r²SCAN predicts that orthorhombic PtCu2Zn in Pmmn, no. 59 has a CIE 1976 lightness of 83, an a* coordinate in CIELAB color space of 0.00, a b* coordinate in CIELAB colour space of 6 and a chroma in the CIE L*a*b* colour space of 6.
r²SCAN predicts that hexagonal Ti6RhP2 in P-62m, no. 189 has a CIE 1976 lightness of 80, an a* coordinate in CIELAB color space of 2, a b* coordinate in CIELAB colour space of 7 and a chroma in the CIE L*a*b* colour space of 7.
r²SCAN predicts that tetragonal HfTi3Zn2 in P4/mmm, no. 123 has a CIE 1976 lightness of 79, an a* coordinate in CIELAB color space of 0.00, a b* coordinate in CIELAB colour space of 4 and a chroma in the CIE L*a*b* colour space of 4.
r²SCAN gives tetragonal Ag3Zn in I4/mmm, no. 139 a CIE 1976 lightness of 96, an a* coordinate in CIELAB color space of -5, a b* coordinate in CIELAB colour space of 26 and a chroma in the CIE L*a*b* colour space of 26.
r²SCAN predicts that tetragonal SrRh4Si4 in P42/nmc, no. 137 has a CIE 1976 lightness of 75, an a* coordinate in CIELAB color space of -4, a b* coordinate in CIELAB colour space of 4 and a chroma in the CIE L*a*b* colour space of 6.
r²SCAN predicts that tetragonal ThCoSi3 in I4mm, no. 107 has a CIE 1976 lightness of 79, an a* coordinate in CIELAB color space of 1, a b* coordinate in CIELAB colour space of 1 and a chroma in the CIE L*a*b* colour space of 2.
r²SCAN gives skutterudite PrRu4Sb12 a CIE 1976 lightness of 76, an a* coordinate in CIELAB color space of -1, a b* coordinate in CIELAB colour space of -4 and a chroma in the CIE L*a*b* colour space of 4.
r²SCAN predicts that tetragonal Pt2CuAl in P4/mmm, no. 123 has a CIE 1976 lightness of 81, an a* coordinate in CIELAB color space of 1, a b* coordinate in CIELAB colour space of 3 and a chroma in the CIE L*a*b* colour space of 4.
r²SCAN predicts that La2Au3Zn5 in Ibam has a CIE 1976 lightness of 82, an a* coordinate in CIELAB color space of 0.00, a b* coordinate in CIELAB colour space of 6 and a chroma in the CIE L*a*b* colour space of 6.
r²SCAN predicts that tetragonal Ca2Cu4AuGe3 in P-4m2, no. 115 has a CIE 1976 lightness of 82, an a* coordinate in CIELAB color space of 3, a b* coordinate in CIELAB colour space of 12 and a chroma in the CIE L*a*b* colour space of 13.
r²SCAN gives orthorhombic LaMg5 in Cmmm, no. 65 a CIE 1976 lightness of 87, an a* coordinate in CIELAB color space of 0.00, a b* coordinate in CIELAB colour space of 4 and a chroma in the CIE L*a*b* colour space of 4.
r²SCAN gives hexagonal Sc2ZrAl6 in P6/mmm, no. 191 a CIE 1976 lightness of 75, an a* coordinate in CIELAB color space of 1, a b* coordinate in CIELAB colour space of -1 and a chroma in the CIE L*a*b* colour space of 1.
r²SCAN predicts that monoclinic HfZr2C2 in C2/c, no. 15 has a CIE 1976 lightness of 72, an a* coordinate in CIELAB color space of 2, a b* coordinate in CIELAB colour space of 9 and a chroma in the CIE L*a*b* colour space of 9.
r²SCAN gives hexagonal YAuSn in P63mc, no. 186 a CIE 1976 lightness of 80, an a* coordinate in CIELAB color space of -2, a b* coordinate in CIELAB colour space of 1 and a chroma in the CIE L*a*b* colour space of 2.
r²SCAN gives La2Ni4Ge3Si in P-4m2 a CIE 1976 lightness of 73, an a* coordinate in CIELAB color space of -3, a b* coordinate in CIELAB colour space of 6 and a chroma in the CIE L*a*b* colour space of 7.
r²SCAN gives orthorhombic La2Ge3Si in Fmmm, no. 69 a CIE 1976 lightness of 76, an a* coordinate in CIELAB color space of 0.00, a b* coordinate in CIELAB colour space of 0.00 and a chroma in the CIE L*a*b* colour space of 0.00.
r²SCAN predicts that tetragonal La2Pd3ZnP4 in P-4m2, no. 115 has a CIE 1976 lightness of 72, an a* coordinate in CIELAB color space of -2, a b* coordinate in CIELAB colour space of -3 and a chroma in the CIE L*a*b* colour space of 3.
r²SCAN gives tetragonal Mn2Fe in I4/mmm, no. 139 a CIE 1976 lightness of 79, an a* coordinate in CIELAB color space of 5, a b* coordinate in CIELAB colour space of 1 and a chroma in the CIE L*a*b* colour space of 5.
r²SCAN predicts that TiTa5Mn6 in Cmmm has a CIE 1976 lightness of 82, an a* coordinate in CIELAB color space of -1, a b* coordinate in CIELAB colour space of -1 and a chroma in the CIE L*a*b* colour space of 2.
r²SCAN gives cubic BaSrAgAu in F-43m, no. 216 a CIE 1976 lightness of 63, an a* coordinate in CIELAB color space of 2, a b* coordinate in CIELAB colour space of -16 and a chroma in the CIE L*a*b* colour space of 16.
r²SCAN predicts that NbMnPd2 in P4/mmm has a CIE 1976 lightness of 83, an a* coordinate in CIELAB color space of -2, a b* coordinate in CIELAB colour space of -2 and a chroma in the CIE L*a*b* colour space of 3.
r²SCAN gives rhombohedral BaCa2Mg2Ga2 in R-3m, no. 166 a CIE 1976 lightness of 77, an a* coordinate in CIELAB color space of -1, a b* coordinate in CIELAB colour space of 4 and a chroma in the CIE L*a*b* colour space of 4.
r²SCAN gives monoclinic TiPd4Pt in C2/m, no. 12 a CIE 1976 lightness of 84, an a* coordinate in CIELAB color space of 1, a b* coordinate in CIELAB colour space of -1 and a chroma in the CIE L*a*b* colour space of 2.
r²SCAN predicts that orthorhombic Y2Pd4In3 in Cmce, no. 64 has a CIE 1976 lightness of 78, an a* coordinate in CIELAB color space of 4, a b* coordinate in CIELAB colour space of 8 and a chroma in the CIE L*a*b* colour space of 9.